Simulation summary

With diffusion Monte Carlo on cohesion (with LDA's fixed nodes, against r2SCAN+rVV10), we obtain for NaAl(PO4)F (C2/c) a correction by diffusion Monte Carlo to the cohesive energy of -0.08 eV per atom.
Calculations on SbSiTe3 (R-3) with diffusion Monte Carlo on cohesion (with LDA's fixed nodes, against r2SCAN+rVV10) yield a correction by diffusion Monte Carlo to the cohesive energy of -0.15 eV per atom.
With diffusion Monte Carlo on cohesion (with LDA's fixed nodes, against r2SCAN+rVV10), we obtain for MgB2O4 (Pbcn) a correction by diffusion Monte Carlo to the cohesive energy of -0.16 eV per atom.
Calculations on HIO3 (P212121) with diffusion Monte Carlo on cohesion (with LDA's fixed nodes, against r2SCAN+rVV10) yield a correction by diffusion Monte Carlo to the cohesive energy of -0.26 eV per atom.
Calculations on Sr3OTe2 (C2/c, no. 15) with diffusion Monte Carlo on cohesion (with LDA's fixed nodes, against r2SCAN) yield a correction by diffusion Monte Carlo to the cohesive energy of -0.02 eV per atom.
With diffusion Monte Carlo on cohesion (with LDA's fixed nodes, against r2SCAN), we obtain for P2O5 (Fdd2) a correction by diffusion Monte Carlo to the cohesive energy of 0.00 eV per atom.
With diffusion Monte Carlo on cohesion (with LDA's fixed nodes, against r2SCAN), we obtain for wadsleyite (Mg2SiO4) (Imma) a correction by diffusion Monte Carlo to the cohesive energy of -0.03 eV per atom.
Calculations on ordered K0.25Na0.75MgF3 (Pm, no. 6) with diffusion Monte Carlo on cohesion (with LDA's fixed nodes, against r2SCAN) yield a correction by diffusion Monte Carlo to the cohesive energy of 0.00 eV per atom.
With diffusion Monte Carlo on cohesion (with LDA's fixed nodes, against r2SCAN), we obtain for Na8As2Te (R-3m, no. 166) a correction by diffusion Monte Carlo to the cohesive energy of 0.04 eV per atom.
Calculations on Rb2SbF5 (Cmcm, no. 63) with diffusion Monte Carlo on cohesion (with LDA's fixed nodes, against r2SCAN) yield a correction by diffusion Monte Carlo to the cohesive energy of 0.00 eV per atom.
With diffusion Monte Carlo on cohesion (with LDA's fixed nodes, against r2SCAN), we obtain for glauberite (Na2CaS2O8) a correction by diffusion Monte Carlo to the cohesive energy of -0.06 eV per atom.
Calculations on Al2Sr3P4 (C2/c, no. 15) with diffusion Monte Carlo on cohesion (with LDA's fixed nodes, against r2SCAN) yield a correction by diffusion Monte Carlo to the cohesive energy of -0.10 eV per atom.